DFT (r2SCAN) predicts that the (10-10) surface of Cu2FeAlO4 (P-3m1) (12.2 Å film) has an IP of 4.95 eV.
DFT (r2SCAN) gives the (100) surface of Rb2NaMnF6 (I4/mmm) (8.8 Å film) an IP of 5.39 eV.